DFT results

Pt5Cu4 in P1, neutral Pt vacancy (site 2 of 5), 36-atom cell
functional: r²SCAN
mean radial shift ⟨Δr⟩ of the defect's first neighbours (negative if inward): -0.054 Å
largest atomic shift in the host crystal: 0.117 Å

barium tin zinc antimonide (BaSnZnSb₂) in Cc, No. 9, neutral Ba vacancy, supercell of 30 atoms
functional: r²SCAN
mean radial shift ⟨Δr⟩ of the defect's first neighbours (negative if inward): -0.035 Å
largest atomic shift in the host crystal: 0.219 Å

Ba₂CrO₃F in P4/nmm, No. 129, neutral Ba vacancy (next to 5 F and 4 O), supercell of 28 atoms
functional: r²SCAN
mean radial shift ⟨Δr⟩ of the defect's first neighbours (negative if inward): 0.045 Å
largest atomic shift in the host crystal: 0.321 Å

Ti₅TaIn₄ intermetallic in P4/mmm, No. 123, neutral Ta vacancy, supercell of 40 atoms
functional: r²SCAN
mean radial shift ⟨Δr⟩ of the defect's first neighbours (negative if inward): -0.028 Å
largest atomic shift in the host crystal: 0.101 Å

Hf₆CuGa₂ intermetallic in P6̄2m, No. 189, neutral Ga vacancy, supercell of 27 atoms
functional: r²SCAN
mean radial shift ⟨Δr⟩ of the defect's first neighbours (negative if inward): -0.080 Å
largest atomic shift in the host crystal: 0.217 Å

SnSi₃C₂Ge₂ in Pm, No. 6, neutral Si vacancy (site 6 of 6), supercell of 32 atoms
functional: r²SCAN
mean radial shift ⟨Δr⟩ of the defect's first neighbours (negative if inward): 0.205 Å
largest atomic shift in the host crystal: 0.646 Å

MgY₂Ni intermetallic in P4/mmm, No. 123, neutral Mg-on-Ni antisite defect, supercell of 32 atoms
functional: r²SCAN
mean radial shift ⟨Δr⟩ of the defect's first neighbours (negative if inward): 0.150 Å
largest atomic shift in the host crystal: 0.186 Å

Sr₂Ag₃AlSn₄ intermetallic in P4̄m2, No. 115, neutral Al-on-Sn antisite defect (site 3 of 3), supercell of 30 atoms
functional: r²SCAN
mean radial shift ⟨Δr⟩ of the defect's first neighbours (negative if inward): -0.174 Å
largest atomic shift in the host crystal: 0.256 Å